Simulation summary

Calculations on a Zr atom (in Cl3Zr; bonded to 3 Cl, and to 2 O of the surface) of reacted ZrCl4 (split into Cl3HOZr (with OH from the slab, on O) and Cl (on Ge)) on Ge(100)-(2×1):H,OH with one of each on every dimer and all OH along the same edge of the row (surface coverage 0.78 nm⁻²) with r2SCAN+rVV10 (remark: other products may be lower) yield a smallest bonded Zr–Cl distance of 2.37 Å, a longest Zr-Cl bond distance of 2.44 Å, a distance from Zr to the nearest surface O atom of 1.92 Å, a distance from Zr to the farthest surface O atom bonded to it of 2.27 Å and a height z (z = 0 at the top heavy atom of the adsorbate-free surface) of 1.2 Å.
Calculations on a Zr atom (bonded to 4 Cl, and to 3 O of the surface) of intact adsorbed ZrCl4 on surface-hydroxylated anatase TiO₂(001) (4.7 OH_t/nm²) (surface coverage 0.78 nm⁻²) with r2SCAN+rVV10 (remark: the real surface's full reconstruction is left out) yield a smallest bonded Zr–Cl distance of 2.40 Å, a longest Zr-Cl bond distance of 2.66 Å, a distance from Zr to the nearest surface O atom of 2.12 Å, a distance from Zr to the farthest surface O atom bonded to it of 2.20 Å and a height z (z = 0 at the top heavy atom of the adsorbate-free surface) of 0.4 Å.
Calculations on a Zr atom (in Cl3Zr; bonded to 3 Cl, and to 3 N of the surface) of the adsorbed product of the step N-H* + ZrCl4 → N-ZrCl3* + HCl on TiN(111) slab capped by a complete layer of NH in place of the next N plane (surface coverage 1.08 nm⁻²) with r2SCAN+rVV10 (remark: an idealized termination; the product may have lower forms) yield a smallest bonded Zr–Cl distance of 2.43 Å, a longest Zr-Cl bond distance of 2.50 Å, a distance from Zr to the nearest surface N atom of 2.11 Å, a distance from Zr to the farthest surface N atom bonded to it of 2.33 Å and a height z (z = 0 at the top heavy atom of the adsorbate-free surface) of 1.6 Å.